Q: What does r2SCAN+rVV10 give for the ligand transfer F* + HCl → Cl* + HF, which hands Cl to a top In atom (originally bonded to 6 F) on InF3(01-12) (1.17 nm² cell)?
A: The TS Bader partial charge on the reacting F atom is -0.75 e, the TS Bader partial charge on the reacting H atom is 0.42 e and the TS Bader partial charge on the reacting Cl atom is -0.36 e.

Task: estimate the rev-vdW-DF2 result for MeSO3H adsorbed on Ru(0001), with a quarter layer of O in hcp hollows (2×2) (coverage 0.99 per nm², intact) (remark: at best metastable, as a reacted form is lower in r2SCAN+rVV10).
Answer: shortest O_ads–Ru_surf bond distance 2.18 Å